DFT results

Calculations on HfZrRu2Sb2 (P-4m2) with rVV10 yield a formation enthalpy of -0.4 eV atom⁻¹. With r2SCAN-L, we obtain for PtPd5 (P-6m2) a cell volume per atom of 15 Å^3/atom. Calculations on In2Ga2Sb3As (P3m1) with LDA yield a DOS near EF (about ±0.2 eV) of 0.078 states/eV per atom. Calculations on PdPtH6 (R-3) with PBEsol (remark: without LO-TO splitting) yield a highest optical phonon frequency at Γ of 1984 cm^-1. Calculations on MoNi (Pmma) (keeping the MoIr lattice) with optB88-vdW yield a DOS near EF (about ±0.2 eV) of 1.106 states/eV per atom and a mean Fermi velocity ⟨vF⟩ of 2.730 10⁵ m/s. Calculations on SnGeTiO6 (P312) with MACE-MPA-0+D3(BJ) (machine-learned potential) yield a G_Hill of 102.5 GPa, an isotropic Young's modulus in the Voigt–Reuss–Hill (VRH) scheme of 261.4 GPa, an elastic stiffness c11 of 350.9 GPa, an elastic stiffness c12 of 139.2 GPa, an elastic stiffness c13 of 131.5 GPa and an elastic stiffness c33 of 258.5 GPa. With MACE-MPA-0 (machine-learned potential), we obtain for NaZr2SbTe2 (R-3m) a G_Hill of 18.68 GPa, an isotropic Young's modulus in the Voigt–Reuss–Hill (VRH) scheme of 48.69 GPa, an elastic stiffness c11 of 62.98 GPa, an elastic stiffness c12 of 30.38 GPa, an elastic stiffness c13 of 30.69 GPa and an elastic stiffness c33 of 62.19 GPa. Calculations on NbCu3 (I4/mmm) with PBEsol yield a cell volume per atom of 13 Å^3/atom.